{"compound": "clean Cu(110)", "system": "O atom (in OH; bonded to H, and to 2 Cu of the surface) of the adsorbed product of the step H2O → OH* + H* (H2O dissociates at a bond to H), coverage = 0.93/nm2", "method": "r2SCAN ΔSCF on r2SCAN+rVV10 geometries", "remark": "not checked against measurements; the product may have lower forms", "XPS chemical shift of O 1s vs. O bonded to 2 H in H2O(g) (adsorbate-free surface work function added) [eV]": -4.97, "oxygen 1s chemical shift (initial-state part, relative to oxygen bonded to 2 H in H2O vapour, after adding the work function of the surface without adsorbates) [eV]": -0.10, "final-state (FS) term of the O 1s CLS (ref. O bound to 2 H in H2O gas, adsorbate-free surface WF added) [eV]": -4.87}
{"compound": "gas-phase abstraction from Al(C2H5)3 by atomic hydrogen to form Al(CH3CH)(C2H5)2 and H2", "method": "ωB97X-D3(BJ)", "reaction entropy ΔS_r (298 K, 1 bar) [J/(mol K)]": 26.0, "ΔZPVE from reactants to products [kJ/mol]": -6.4}
{"compound": "H at an interstitial site in amorphous In-W oxide (In:W = 5:1 at. ratio)", "system": "avg. over sites", "method": "HSE", "remark": "a learned potential made the glass; not checked against measurements", "reaction energy ΔE for converting the hydride to OH beside two trapped electrons in the -1 charge state [eV]": -0.81}
{"compound": "amorphous SiO2 bearing 2.1 trimethylsiloxy (OSiMe3) groups and 2.1 OH per nm²", "system": "C atom (in C5H8O2; bonded to 3 H and C; one of 2 alike) of reacted acetylacetone (enol) (turned into C6H11O2 (with CH3 from the slab, on Si)), coverage = 0.69/nm2", "method": "r2SCAN ΔSCF on r2SCAN+rVV10 geometries", "remark": "not checked against measurements; one small patch, and a learned potential made the glass; the surface is metastable, as it has a lower form; other products may be lower", "C 1s core-level shift relative to C bonded to 3 H and C in gas-phase Hacac, averaged over 2 such atoms [eV]": -1.60, "initial-state part of the C 1s shift (relative to C bonded to 3 H and C in gaseous Hacac, a mean over 2 such atoms) [eV]": -0.74, "final-state (screening) part of the C 1s shift (relative to C bonded to 3 H and C in gaseous Hacac, a mean over 2 such atoms) [eV]": -0.86}
{"compound": "a-InGaZnO (In:Ga:Zn = 1:3:2)", "system": "In atom (bonded to 5 O; to 6 O without the defect; 3.11 Å from the defect) at interstitial H (charge +1; as a hydroxyl; nearest metals Ga at 2.4 Å, Ga at 2.5 Å, Ga at 2.5 Å, Zn at 2.6 Å and In at 3.1 Å)", "method": "r²SCAN", "remark": "such values missed their lab check, which had only other elements; a learned potential made the glass", "nuclear quadrupole interaction constant C_Q(¹¹⁵In) [MHz]": -359, "asymmetry parameter of the nuclear quadrupole interaction": 0.70}
{"compound": "monoclinic HfO2", "space_group": "P21/c", "system": "zirconium-copper pair (Zr_Hf–Cu_i), charge 0, spin 1/2, about C1 symmetry, nucleus: Hf with 7 O at 2.04 to 2.25 Å, 3.41 Å from the atom with the most spin", "method": "HSE", "remark": "hardly checked against measurements for such a metal; this charge is never the stable one; the isotropic part lacks core polarization", "¹⁷⁷Hf HFC principal value A_ii (lowest in magnitude) [MHz]": 19.9, "¹⁷⁷Hf principal hyperfine coupling constant (middle by magnitude) [MHz]": 21.5, "¹⁷⁷Hf principal hyperfine coupling constant (largest in magnitude) [MHz]": 22.0}
{"compound": "β-Si3N4", "system": "oxygen-hydrogen pair (O_N–H_i), N site with 3 Si ligands, mean bond length 1.73 Å, net spin moment 1 μB when the charge is -1 and 0 μB when it is -2, metastable geometry at charge -2", "method": "r²SCAN", "remark": "one charge is never the lowest (negative U); the pair isn't bound at some charges; such energies were too low in their lab check", "Franck-Condon photoionization energy for electron release from charge -2 [eV]": 2.25, "photon energy of vertical emission on hole capture at charge -2, if radiative [eV]": 2.73}
{"compound": "beta-Ga2O3", "space_group": "C2/m", "system": "S on O's site next to Zn on Ga's site, charge 0, spin 1/2, on the Ga site with 4 O at a mean 1.84 Å and the O site with 3 Ga at a mean 1.91 Å, about Cs symmetry, nucleus: O with 3 Ga at 1.84 to 1.94 Å, 3.08 Å from the atom with the most spin, mean of 2 alike", "method": "r2SCAN on HSE06 geometries", "remark": "this charge is never the stable one; in a test radical the isotropic part was over 25% off the all-electron value", "¹⁷O Fermi contact term [MHz]": -5.48, "¹⁷O anisotropic HFCC A_aniso (A∥ = A_iso + 2A_aniso) [MHz]": -3.52}
{"compound": "reaction Ni(tmeda)Cl2* → Ni(tmeda)Cl* + Cl* on Al/Ni-terminated NiAl(110) precovered with 21.9 Ni per nm²", "system": "1.64 nm² cell, tmeda: tetramethylethylenediamine", "method": "rev-vdW-DF2", "remark": "further bonds break past the saddle", "Ni-Cl separation at the saddle point for the dissociating bond [Å]": 2.72, "imaginary frequency of the transition state (magnitude, rigid slab) [cm^-1]": 27, "net Bader charge of the adsorbate at the transition state [e]": -0.17, "change in forward activation energy on including zero-point energy [eV]": -0.03}
{"compound": "β-SiC", "system": "phosphorus-vacancy pair (P_Si–V_Si), 3C structure, net charge 0, Cs-symmetric geometry", "method": "PBEsol at r2SCAN's lattice", "remark": "the ground state's spin is unsure", "minimum P-C bond distance at the defect site [Å]": 1.756}
{"compound": "abstraction reaction Cl + Cu(acac)2 → HCl + Cu(CH3C(O)CHC(CH2)O)(acac) (gas phase)", "system": "acac: acetylacetonate", "method": "PBE0-D3(BJ)//ωB97X-D3(BJ)", "remark": "the same calculation in ωB97M-V missed its lab check on activation energies", "activation enthalpy at 298 K relative to the separated reactants on the triplet surface [kJ/mol]": -36.4}
{"compound": "Sr-doped polar orthorhombic (Pca2_1) HfO2 with Sr on 3.12% of cation sites, compensating vacancies on 1.56% and uncompensated vacancies on 3.12% of the O sites", "system": "fully relaxed Hf31SrO61 supercell, one special quasi-random structure", "method": "HSE", "remark": "not checked against measurements", "isotropic aggregate bulk modulus, (K_V + K_R)/2 [GPa]": 203, "isotropic aggregate shear modulus, (G_V + G_R)/2 [GPa]": 105}
{"compound": "bixbyite In2O3", "system": "magnesium-vacancy pair (Mg_In–V_In), lowest-energy configuration for each charge state", "method": "HSE", "remark": "not checked against measurements", "acceptor level (1−/0) above E_v [eV]": 1.57, "pressure derivative of the (0/-1) level position above the valence-band maximum [meV/GPa]": -14, "pressure coefficient of the (0/-1) transition level relative to the conduction band, as depth below the CBM [meV/GPa]": 51}
{"compound": "reaction Rh(hfac)(CO)2* → Rh(CO)2* + hfac* on Rh(111) precovered with 11.4 Al per nm²", "system": "1.57 nm² cell, hfac: hexafluoroacetylacetonate", "method": "r2SCAN+rVV10//rev-vdW-DF2", "remark": "the same calculation in rev-vdW-DF2 missed its lab check on clean surfaces' barriers; the layer has a lower arrangement that the search missed; the surface itself rearranges; the search may have missed a lower arrangement of the layer; the slab's lower magnetic state isn't used", "E_TS − E(gas-phase reactant) [eV]": -5.55}
{"compound": "bare Ta(110)", "system": "ordered monolayer of the carboxylic acid C8H8O2 (R-COOH → RCOO* + ½ H2, R = benzyl), 3.72 molecules per nm², 2 per cell", "method": "rev-vdW-DF2", "remark": "this kind of calculation missed its lab check; such tilts were far too large; a carboxylate has bent over, and binds through its carbon too", "mean θ_tilt (tail axis to surface normal) [°]": 40}
{"compound": "Co", "space_group": "P63/mmc", "system": "uniaxial tension along [0001] superimposed on a constant hydrostatic tensile stress of 2 GPa, other stress components relaxed, stress and strain relative to the hydrostatic state", "method": "GGA-PBEsol", "remark": "past the first instability in PBEsol", "length of the most stretched Co–Co bond at 27.5% tensile strain [Å]": 2.887, "length of the most stretched Co–Co bond at 30% tensile strain [Å]": 2.930, "length of the most stretched Co–Co bond at 32.5% tensile strain [Å]": 2.973}